First-principles data

Calculations on Li3In2AlTe6(106) surface (I-42d) with r2SCAN+rVV10 yield a surface energy of 0.47 J/m².

Calculations on Ni2ZnGe3(110) surface (Pn-3m) (no spin) with r²SCAN yield a surface energy of 1.18 J/m².

With r²SCAN, we obtain for the (11-1) surface of Hf9Ta7N24 (C2) a surface energy of 1.39 J/m².

Calculations on Ti3Os4Ge(321) surface (Im-3m) with PBEsol yield a surface energy of 3.09 J/m².

Calculations on the (101) surface of K2BeTiO4 (Pca21) with r2SCAN+rVV10 yield a surface energy of 0.68 J/m².

Calculations on the (201) surface of BaLaAlTiO6 (P4mm) with r²SCAN yield a surface energy of 1.36 J/m².

Calculations on the (11-21) surface of Sr5Pt9P7 (P-6) with r2SCAN+rVV10 yield a surface energy of 1.05 J/m².

Calculations on B3AsP2(110) surface (Cmc21) with r2SCAN+rVV10 yield a surface energy of 1.74 J/m².

Calculations on silicon(IV) oxide(110) surface (I-42d) with r²SCAN (remark: perhaps lowered by a distortion) yield a surface energy of 1.99 J/m². In the lab, SiO2 (amorphous) shows a mean surface energy of 0.259 J/m² (296 K, heat of solution).

With r2SCAN+rVV10, we obtain for the (10-16) surface of La4Ir9Si2 (P-3m1) a surface energy of 2.09 J/m².

With r²SCAN, we obtain for Ba3PbZrO7(001) surface (I4mm) a surface energy of 0.60 J/m².

With r2SCAN+rVV10, we obtain for CuMg2InSe4(201) surface (Cm) a surface energy of 0.60 J/m².

With r²SCAN, we obtain for Zr3GeO8(100) surface (I-42m) a surface energy of 1.57 J/m².

Calculations on Ti2Co2GeTe(001) surface (P-4m2) (no spin) with r²SCAN (remark: may be polar) yield a surface energy of 2.00 J/m².

With r2SCAN+rVV10, we obtain for Nb2Pt3S8(100) surface (Pbam) a surface energy of 0.49 J/m².

With r²SCAN, we obtain for CuMg2AlTe4(103) surface (I-4) a surface energy of 0.47 J/m².